## KVBr6 in F-43m, #216
HSEsol results
calculated band-gap energy: 1.24 eV

## Ba4Rh2AuZn in P-6m2, #187
optB88-vdW results
electronic DOS in a window of about ±0.2 eV centered on the Fermi energy: 0.848 states/eV per atom

## ZnIn2 in Fm-3m, #225
DFT-r2SCAN results
cell volume per atom: 23.3 Å^3/atom

## ordered Ga0.5Al0.5P in P-4m2, #115, under 2 GPa
DFT-r2SCAN results
reciprocal of the direction-averaged inverse hole effective mass: 0.303 mₑ